- RbGaSe<sub>2</sub> (C2/c, No. 15): r²SCAN+rVV10, with faces that a learned potential relaxed and DFT didn't formation energy of a 5 nm nanoparticle from MLIP-relaxed slabs (no DFT relaxation) -1.039 eV/atom
- HfNbC (Pnma, No. 62): r²SCAN, with faces that a learned potential relaxed and DFT didn't formation energy of a 5 nm nanoparticle from MLIP-relaxed slabs (no DFT relaxation) -0.303 eV/atom
- Li<sub>2</sub>GeOS<sub>2</sub> (Cmc2<sub>1</sub>, No. 36): r²SCAN, with faces that a learned potential relaxed and DFT didn't formation energy of a 5 nm nanoparticle from MLIP-relaxed slabs (no DFT relaxation) -1.303 eV/atom
- Y<sub>6</sub>SbSe<sub>4</sub> (Cmcm, No. 63): r²SCAN+rVV10, with faces that a learned potential relaxed and DFT didn't formation energy of a 5 nm nanoparticle from MLIP-relaxed slabs (no DFT relaxation) -1.557 eV/atom
- Fe<sub>2</sub>Co<sub>2</sub>Al<sub>7</sub> (C2/m, No. 12): r²SCAN, with faces that a learned potential relaxed and DFT didn't formation energy of a 5 nm nanoparticle from MLIP-relaxed slabs (no DFT relaxation) -0.094 eV/atom
- NiAs2O6 (P-31m): r²SCAN, with faces that a learned potential relaxed and DFT didn't formation energy of a 5 nm nanoparticle from MLIP-relaxed slabs (no DFT relaxation) -1.211 eV/atom
- Y<sub>4</sub>Al<sub>2</sub>O<sub>9</sub> (yttrium aluminium monoclinic) (P2<sub>1</sub>/c, No. 14): r²SCAN+rVV10, with faces that a learned potential relaxed and DFT didn't formation energy of a 5 nm nanoparticle from MLIP-relaxed slabs (no DFT relaxation) -3.588 eV/atom
- beta-barium fluorozirconate: r²SCAN, with faces that a learned potential relaxed and DFT didn't formation energy of a 5 nm nanoparticle from MLIP-relaxed slabs (no DFT relaxation) -4.104 eV/atom